DFT results

- reaction Ru(CH2CHCHCH2)(PhEt)* → Ru(CH2CHCCH2)(PhEt)* + H* on Ru(10-15) precovered with 11.8 H per nm², 1.69 nm² cell, PhEt: ethylbenzene: harmonic transition-state theory on r2SCAN+rVV10//rev-vdW-DF2 (remark: the same calculation in rev-vdW-DF2 missed its lab check on clean surfaces' barriers; may be too fast, as any rise to the separated fragments isn't counted) log10 of the reactive sticking coefficient at 300 °C, neglecting site blocking by the layer 0.0